Computed values

Within the study of a defect (r2SCAN, against HSE06's band edges, with one trapped carrier's self-interaction removed), O vacancy in SrTa6O16 [Amm2] is found to have a mid-gap formation energy of an O vacancy at the oxygen-poor limit of -1.17 eV.